Calculated properties

When an O atom (bonded to 1 In and 2 Ga; 3.00 Å from the defect) at interstitial H (charge -1; as a hydroxyl; nearest metals Ga at 2.5 Å, Zn at 2.7 Å, In at 3.0 Å, In at 3.2 Å and Zn at 3.6 Å) in amorphous InGaZnO$_4$ (a-InGaZnO$_4$) is calculated with HSE06 on r2SCAN geometries (remark: such values missed their lab check; a learned potential made the glass; metals trap two of the electrons, and in HSE06 such forms are almost never as stable as charge +1; includes a lasting rearrangement of the glass), the ¹⁷O NMR quadrupolar coupling parameter C_Q is 5.74 MHz.